{"compound": "Al diffusion in bulk Mo", "method": "DFT (r2SCAN)", "remark": "this method missed its lab check", "activation energy for diffusion (including any defect formation energy) [eV]": 4.45}
{"compound": "Mg diffusion along the Cu(111)/Si-terminated 3C-SiC(111) coincidence interface", "system": "domain-matched at 13:9 surface unit cells, 13.9° twist, SiC carrying strains of -1.4% and -1.4%", "method": "RPBE", "remark": "the same calculation in r2SCAN missed its lab check; an idealized interface", "Q ∥ [-101] (incl. any defect formation) [eV]": 1.44, "Q ∥ [1-21] (incl. any defect formation) [eV]": 1.44, "minimum activation energy over directions, referenced to bulk diffusion [eV]": -0.11, "Qgb,min − Q_bulk + E_seg [eV]": -0.35}
{"compound": "Al grain-boundary diffusion in the Σ = 11 (332)[1-10] symmetric tilt GB of FCC Cu", "method": "DFT-PBEsol", "remark": "the same calculation in r2SCAN missed its lab check", "Q ∥ [1-10] (incl. any defect formation) [eV]": 1.27, "Q ∥ [11-3] (incl. any defect formation) [eV]": 1.71}
{"compound": "N diffusion within the Σ5 symmetric tilt grain boundary with (210) boundary plane and [001] tilt axis in fcc Au", "method": "DFT (r2SCAN)", "remark": "this method missed its lab check; may depend on the cell's width", "Q ∥ [1-20] (incl. any defect formation) [eV]": 0.52, "minimum activation energy over directions, referenced to bulk diffusion [eV]": -0.21, "Qgb,min − Q_bulk + E_seg [eV]": -0.80}
{"compound": "C diffusion along the coincidence interface between Ir (111) and the Ta-terminated (0001) face of WC-type TaN", "system": "domain-matched at 16:13 surface unit cells, 13.9° twist, TaN carrying strains of 2.7% and 2.7%", "method": "RPBE", "remark": "the same calculation in r2SCAN missed its lab check; an idealized interface", "Q ∥ [-101] (incl. any defect formation) [eV]": 2.48, "Q ∥ [1-21] (incl. any defect formation) [eV]": 2.48, "minimum activation energy over directions, referenced to bulk diffusion [eV]": 0.99, "Qgb,min − Q_bulk + E_seg [eV]": -0.94}
{"compound": "rhodium diffusion along the (10-11)[1-210] symmetric tilt grain boundary in hexagonal close-packed ruthenium", "method": "DFT-PBEsol", "remark": "the same calculation in r2SCAN missed its lab check", "Q ∥ [1-210] (incl. any defect formation) [eV]": 4.02, "Q ∥ [10-1-2] (incl. any defect formation) [eV]": 4.62, "minimum activation energy over directions, referenced to bulk diffusion [eV]": -1.44, "Qgb,min − Q_bulk + E_seg [eV]": -1.47}
{"compound": "O diffusion in fcc Ir (bulk)", "method": "RPBE", "remark": "the same calculation in r2SCAN missed its lab check", "activation energy for diffusion (including any defect formation energy) [eV]": 2.63}
{"compound": "Mg diffusion along the coincidence interface of Cu(111) with N-terminated WC-type TaN(0001)", "system": "matched at 4:3 surface cells, rotated by 30°, TaN strained by -0.6% and -0.6%", "method": "DFT-PBEsol", "remark": "the same calculation in r2SCAN missed its lab check; an idealized interface", "Q ∥ [-101] (incl. any defect formation) [eV]": 0.99, "Q ∥ [1-21] (incl. any defect formation) [eV]": 0.99, "minimum activation energy over directions, referenced to bulk diffusion [eV]": -0.89, "Qgb,min − Q_bulk + E_seg [eV]": -1.97}
{"compound": "Ti diffusion in the Σ9 symmetric tilt grain boundary of fcc Rh with (221) boundary plane and [1-10] tilt axis", "method": "DFT-PBEsol", "remark": "the same calculation in r2SCAN missed its lab check", "Q ∥ [1-10] (incl. any defect formation) [eV]": 2.37, "Q ∥ [11-4] (incl. any defect formation) [eV]": 2.72, "minimum activation energy over directions, referenced to bulk diffusion [eV]": -1.70, "Qgb,min − Q_bulk + E_seg [eV]": -1.88}
{"compound": "diffusion of Pd along the Rh(111)–α-Al2O3(0001) coincidence boundary, Al2O3 being Al-terminated", "system": "domain-matched at 3:1 surface unit cells, 30° twist, Al2O3 carrying strains of -2.2% and -2.2%", "method": "DFT (r2SCAN)", "remark": "this method missed its lab check; an idealized interface; the cell's two interfaces act on each other across the thin layer", "Q ∥ [-101] (incl. any defect formation) [eV]": 2.55, "Q ∥ [1-21] (incl. any defect formation) [eV]": 2.55, "minimum activation energy over directions, referenced to bulk diffusion [eV]": -1.02, "Qgb,min − Q_bulk + E_seg [eV]": -1.21}
{"compound": "Al interface diffusion at the Ru(0001) ∥ TiN(111) CSL interface (Ti termination)", "system": "domain-matched at 16:13 surface unit cells, 13.9° twist, TiN carrying strains of 0.3% and 0.3%", "method": "RPBE", "remark": "the same calculation in r2SCAN missed its lab check; an idealized interface", "Q ∥ [2-1-10] (incl. any defect formation) [eV]": 3.43, "Q ∥ [01-10] (incl. any defect formation) [eV]": 3.43, "minimum activation energy over directions, referenced to bulk diffusion [eV]": -1.01, "Qgb,min − Q_bulk + E_seg [eV]": -1.26}
{"compound": "Cl diffusion along the coincidence interface of W(001) with TiN(001)", "system": "domain-matched at 8:9 surface unit cells, 45° twist, TiN carrying strains of -0.2% and -0.2%", "method": "DFT (r2SCAN)", "remark": "this method missed its lab check; an idealized interface; may depend on the cell's width", "Q ∥ [-100] (incl. any defect formation) [eV]": 2.80, "minimum activation energy over directions, referenced to bulk diffusion [eV]": -1.18, "Qgb,min − Q_bulk + E_seg [eV]": -5.33}
{"compound": "Cu diffusion along the coincidence interface of Ru(0001) with Al-terminated α-Al2O3(0001)", "system": "domain-matched at 3:1 surface unit cells, 30° twist, Al2O3 carrying strains of -1.6% and -1.6%", "method": "DFT-PBEsol", "remark": "the same calculation in r2SCAN missed its lab check; an idealized interface; the cell's two interfaces act on each other across the thin layer", "Q ∥ [2-1-10] (incl. any defect formation) [eV]": 3.50, "Q ∥ [01-10] (incl. any defect formation) [eV]": 3.50}
{"compound": "C diffusion along the coincidence interface of Mo(110) with Ta-terminated WC-type TaN(0001)", "system": "matched at 15:14 surface cells, rotated by 0.4°, TaN strained by 1.4% and -0.7%", "method": "DFT-PBEsol", "remark": "the same calculation in r2SCAN missed its lab check; an idealized interface", "Q ∥ [-111] (incl. any defect formation) [eV]": 2.93, "Q ∥ [1-12] (incl. any defect formation) [eV]": 2.93, "minimum activation energy over directions, referenced to bulk diffusion [eV]": 1.60, "Qgb,min − Q_bulk + E_seg [eV]": -0.53}